Task: estimate the DFT-r2SCAN result for tetragonal (P42/nmc) Hf0.5Zr0.5O2:B with B at a cation-site fraction of 12.5% and compensating V_O at an O-site fraction of 3.12% (fully relaxed, single Hf14Zr14B4O62 SQS) (remark: the same calculation in r2SCAN+rVV10 missed its lab check; the tetragonal cell is distorted, and is tetragonal only on average).
Answer: total energy difference with respect to the polar Pca2_1 polymorph 79.2 meV per formula unit

Q: What does B2GP-PLYP-D3(BJ)//ωB97X-D3(BJ) give for the gas-phase ion-pair formation e⁻ + InMe2(OSiH3) → InMe(OSiH3)⁺ + CH3⁻ + e⁻ (remark: not checked against measurements)?
A: The thermochemical reaction threshold ΔE(0 K) is 9.32 eV.

Q: What does PBEsol ΔSCF on r2SCAN geometries give for oxygen replacing arsenic in CuAu-type InGaAs2 (In and Ga in alternate (001) planes (the real alloy is mostly random), charge +1, atom: In with 1 O at 2.22 Å and 3 As at 2.62 to 2.68 Å, 2.2 Å from the defect) (remark: such values missed their lab check, which had only other elements; one k-point can split like atoms by about 0.3 eV)?
A: The In 3d core-electron binding energy shift (ΔCEBE) relative to the pristine lattice is 0.46 eV.

Q: What does r2SCAN-D4//ωB97X-D3(BJ) give for the process NiClBr(g) + e⁻ → NiCl(g) + Br⁺(g) + 2e⁻ (remark: not checked against measurements)?
A: The thermochemical reaction threshold ΔE(0 K) is 15.58 eV.

Q: What does PBE0-D3(BJ)//ωB97X-D3(BJ) give for the process PbF4(g) + e⁻ → PbF3(g) + F⁺(g) + 2e⁻ (remark: not checked against measurements)?
A: The thermochemical reaction threshold ΔE(0 K) is 20.31 eV.

Task: estimate the PBE0-D3(BJ)//ωB97X-D3(BJ) result for the gas-phase dissociative ionization e⁻ + GeMe → Ge⁺ + CH3 + 2 e⁻ (remark: not checked against measurements).
Answer: thermochemical reaction threshold ΔE(0 K) 10.42 eV

Q: What does scalar-relativistic r2SCAN give for an isolated pair of neutral Co and Zn atoms (lowest electronic state found, head-on collision, by centre-of-mass energy) (remark: not checked against measurements; r2SCAN's free Co atom has a configuration that isn't the lowest in CCSD(T))?
A: The r_min at 1 eV is 1.821 Å, the r_min at 3 eV is 1.681 Å, the r_min at 10 eV is 1.464 Å, the r_min at 30 eV is 1.229 Å and the r_min at 100 eV is 0.974 Å.

Q: What does DFT-r2SCAN give for an O atom (bonded to 2 In and 2 Zn; 3.76 Å from the defect) at an O vacancy (charge +2; the missing O was bonded to 2 In and 1 Zn; nearest metals In at 2.0 Å, In at 2.1 Å, Zn at 2.3 Å, Ga at 3.1 Å and Zn at 3.2 Å) in amorphous InGaZnO4 of low density (5.24 g/cm³) (remark: such values missed their lab check; a learned potential made the glass; includes a lasting rearrangement of the glass)?
A: The C_Q (e²qQ/h) of ¹⁷O is -2.29 MHz and the η (EFG) is 0.18.

Task: estimate the transition-state theory on rev-vdW-DF2//r2SCAN+rVV10 result for MoOF4 adsorbed on a full inhibitor layer of acetylacetone (enol) (bound by Hacac + NH2* → C5H7O2* + NH3; 3.4 per nm²), less one molecule per cell, on amorphous Si3N4 film surface with NH2 and NH site densities of 4.3 and 4.3 nm⁻², respectively (A = 1.16 nm² per cell) (remark: not checked against measurements; one patch of a glass that a learned potential made; the slab has a lower form; with estimated vibrations).
Answer: k_B T² d ln k_des/dT for molecular desorption at 400 °C 1.04 eV, log10 of the molecular desorption rate constant in s⁻¹ at 250 °C 7.5, log10 of the molecular desorption rate constant in s⁻¹ at 400 °C 9.7 and log10 of the molecular desorption rate constant in s⁻¹ at 550 °C 11.1

Task: estimate the r2SCAN molecular dynamics result for the recoil ejection of SiCl from the surface of p(2×2)-reconstructed Si(100) slab (initially adsorbate-free, tilted dimers) with HCl added at an areal density of 0.8 nm⁻² (one run with SiCl recoiling as a unit at an initial 9.184 eV along the outward normal, bound to the surface by 3 Si–Si bonds, its Si starting 1.94 Å below the uppermost atom, 1.18 nm² supercell at 0 K).
Answer: magnetic moment enclosed by the atom-centred spheres of the SiCl at a simulation time of 9.86 fs 0.00 μ_B, magnetic moment enclosed by the atom-centred spheres of the SiCl at a simulation time of 20.52 fs 0.00 μ_B, magnetic moment enclosed by the atom-centred spheres of the SiCl at a simulation time of 34.27 fs 0.00 μ_B, magnetic moment enclosed by the atom-centred spheres of the SiCl at a simulation time of 49.62 fs 0.18 μ_B, magnetic moment enclosed by the atom-centred spheres of the SiCl at a simulation time of 69.42 fs 0.01 μ_B and magnetic moment enclosed by the atom-centred spheres of the SiCl at a simulation time of 93.62 fs 0.15 μ_B

Q: What does transition-state theory on RPBE//r2SCAN+rVV10 give for the etch step (*O)2SiF2 + CH3F(g) → (*O)SiF3 + *OCH3 (CH3F breaking the Si-O back bond) on α-quartz SiO2(0001) with 9.7 geminal silanols per nm² (1.44 nm² cell) (remark: r2SCAN+rVV10 missed its lab check on barriers)?
A: The log₁₀[r(1 Torr, 25 °C)/s⁻¹] for reaction from the gas phase (r per free site) is -62.5, the log₁₀[r(1 Torr, 250 °C)/s⁻¹] for reaction from the gas phase (r per free site) is -35.1 and the log₁₀[r(1 Torr, 600 °C)/s⁻¹] for reaction from the gas phase (r per free site) is -20.3.

Task: estimate the HSE06 ΔSCF result for an Al atom (bonded to 4 O at 1.69 to 1.85 Å; 1.8 Å into the amorphous Al2O3 from the interface) in a stack of Al2O3/InAs(001) stack (In-terminated substrate) (remark: atoms' shifts narrowly missed their lab check; one small model of the interface; the frozen core made Al's shifts 12% off in test molecules).
Answer: Al 2p core-level shift with respect to the mean binding energy in the a-Al2O3 interior -0.17 eV

Task: estimate the HSE06 on r2SCAN geometries result for a Ga atom (neighbours O at 1.83, 1.84, 1.85 and 1.85 Å; nearest metal Ga at 2.85 Å; 4.64 Å from the defect) at an O vacancy (charge +1; the missing O was bonded to 3 Ga; nearest metals Ga at 1.7 Å, Ga at 1.8 Å, Ga at 2.3 Å, Ga at 2.7 Å and Ga at 3.4 Å) in amorphous In-Ga oxide (In:Ga = 1:5) (remark: a learned potential made the glass; the structure isn't a minimum in HSE06; this form is never the stable one in HSE06).
Answer: s-like net spin within the atom's PAW radius 0.002 electrons, l = 1 projected spin population in the atom's PAW augmentation sphere 0.003 electrons and net spin of d character in the atom's projector augmented-wave sphere 0.000 electrons

Q: What does r2SCAN+rVV10 with HSE06 band edges + a hydrogenic model with r2SCAN's band mass give for interstitial fluorine in zinc blende InAs [F-43m, cubic] (optimal growth conditions for doping, F at -3.54 eV on a chemical-potential scale where the pure element is 0) (remark: a lower state may be missing; not checked against measurements)?
A: The defect formation energy at the valence band maximum (q = 0) is 1.23 eV.

Task: estimate the ωB97X-D3(BJ) result for gaseous TiH2⁻ (quartet, anion of: titanium dihydride) (remark: a ground state's spin is unsure).
Answer: Hirshfeld charge of the titanium atom -0.41 e, charge on each hydrogen atom by Hirshfeld partitioning -0.29 e, Hirshfeld spin density on Ti 2.92 and Hirshfeld spin population ρ_spin of each H 0.04

Task: estimate the ωB97X-D3(BJ) result for the reactant complex of the gas-phase abstraction Ni(dmap)2 + H → Ni(CH3N(CH3)CHCH(CH3)O)(dmap) + H2 (doublet; dmap: 1-dimethylamino-2-propoxide).
Answer: C–H distance (bond broken in the reaction) 1.10 Å, Mayer bond index of the C-H bond that the reaction cleaves 0.90, hydrogen–hydrogen distance for the bond formed by the reaction 2.63 Å and bond order (Mayer) of the H-H bond created by the reaction 0.00